Computed values

## Pd(100)/BaO(100) junction, coincidence cell 2
r²SCAN+rVV10 results
remark: this method failed a lab check: work of separation
separation work: 1.22 J/m2

## Im-3m Li(100) on Fm-3m NdTe(100)
r²SCAN+rVV10 results
separation work: 0.667 J/m2
minimum atom–atom distance between film and substrate: 2.64 Å
contact potential difference Φ(film) − Φ(substrate): -0.159 eV

## Mg2NF(101)/MgGeAs2(110) junction, coincidence cell 2
r²SCAN+rVV10 results
separation work: 1.09 J/m2
minimum atom–atom distance between film and substrate: 1.98 Å
interface dipole barrier: -2.66 eV

## YNiBi(110)/LaTaO4(001) junction
r²SCAN+rVV10 results
separation work: 1.14 J/m2
minimum atom–atom distance between film and substrate: 2.18 Å
interface dipole barrier: 0.976 eV

## Ag2GaAlTe4 [I-4]
r2SCAN results
mean atomic volume: 30.7 Å^3/atom

## Pt(111) on a X1 oxyorthosilicate-type La2SiO5(−101) substrate
r²SCAN+rVV10 results
remark: this method failed a lab check: a work of adhesion's change between two substrates
ideal work of separation (W_sep): 1.16 J/m2
W_adh (upper limit 2 × metal surface energy): 1.16 J/m2
contact angle: 117 degrees

## LaOI/PbFI heterobilayer
r²SCAN+rVV10 with HSE06 band edges results
remark: this method failed a lab check: barrier for holes
valence-band edge of the bottom layer above that of the top layer: 0.0527 eV

## SrTa2Ir2 [No. 139]
r2SCAN results
incompressibility: 142 GPa

## Rh on InP(001)
r²SCAN with HSE06 band edges results
remark: this method failed a lab check: a barrier's change between two contacts on one III–V crystal; this method failed a lab check: a barrier's change between two nitrides or other such compounds on Si or Ge
Schottky barrier Φ_n: 0.413 eV
Schottky barrier Φ_p: 0.923 eV
expt.: Rh on InP: Schottky barrier for holes 0.31 eV ((100) face, p-type, in air)

## SiC(110) [F-43m]/BP(110) junction
r²SCAN+rVV10 results
separation work: 4.86 J/m2
minimum atom–atom distance between film and substrate: 1.68 Å
interface dipole barrier: -0.722 eV

## BaTiO3 [No. 38]
r2SCAN results
crystallographic density D_x: 5.94 g/cc
decomposition energy (negative if stable): -40 meV/atom
E_coh per atom: 6.44 eV per atom
expt.: BaTiO3 (P4mm): density 6.017 g/cm³ (theoretical (fully dense) density)

## Fm-3m PbSe(100) on Fm-3m CaTe(100), fit 2
r²SCAN+rVV10 results
separation work: 0.386 J/m2
minimum atom–atom distance between film and substrate: 3.20 Å
interface dipole barrier: 0.166 eV

## TbHg(111)/Sr3P2O8(0001) junction
r²SCAN+rVV10 results
minimum atom–atom distance between film and substrate: 2.64 Å
interface dipole barrier: 3.13 eV

## Nb(110)/Te(10-10) junction
r²SCAN+rVV10 results
remark: this method failed a lab check: work of separation
separation work: 2.93 J/m2

## NaTlO2(10-14)/WSe2(0001) junction
r²SCAN+rVV10 results
separation work: 0.373 J/m2
minimum atom–atom distance between film and substrate: 3.26 Å
interface dipole barrier: -0.0748 eV

## AlInN2(110) [wurtzite (10-10)] on hexagonal CdS(10-10)
r²SCAN+rVV10 with HSE06 band edges results
valence-band edge of the film above that of the substrate: -0.351 eV
conduction-band edge of the film above that of the substrate: -0.0272 eV

## β-Al0.75Ga1.25O3/β-Ga2O3, (010) orientation, at the in-plane lattice constant of β-Al1.25In0.5Ga0.25O3
a dielectric-dependent hybrid + spin-orbit coupling results
conduction-band edge of the second layer above that of the first layer: -0.736 eV
calculated E_g(first layer): 5.71 eV
calculated E_g(second layer): 5.00 eV

## BaZrO3(110) on BaTe2(101)
r²SCAN+rVV10 with HSE06 band edges results
valence-band edge of the film above that of the substrate: -2.48 eV
conduction-band edge of the film above that of the substrate: 1.12 eV

## Al(111)/ZrTe(11-20) junction, coincidence cell 4
r²SCAN+rVV10 results
separation work: 1.54 J/m2
minimum atom–atom distance between film and substrate: 2.73 Å
contact potential difference Φ(film) − Φ(substrate): 0.500 eV

## Fm-3m Pd(100) on I-42d CaGeN2(001)
r²SCAN+rVV10 results
minimum atom–atom distance between film and substrate: 2.01 Å
interface dipole barrier: 1.31 eV

## ZrNCl monolayer supported on Mg(0001)
r²SCAN+rVV10 with HSE06 band edges results
remark: this method failed a lab check: a barrier's change between two contacts, against spectra
Schottky barrier Φ_n: 0.153 eV
Schottky barrier Φ_p: 2.73 eV

## Ta4AlC3(0001)/BaAl2O4(0001) junction
r²SCAN+rVV10 results
remark: this method failed a lab check: work of separation
separation work: 2.44 J/m2

## CaB2O4(001)/rhombohedral Al2O3(0001) junction
r²SCAN+rVV10 results
separation work: 0.963 J/m2
minimum atom–atom distance between film and substrate: 1.82 Å
interface dipole barrier: -0.482 eV

## WSi2N4 monolayer supported on Zn(10-10)
r²SCAN+rVV10 results
shift of the vacuum level caused by the 2D overlayer: -0.326 eV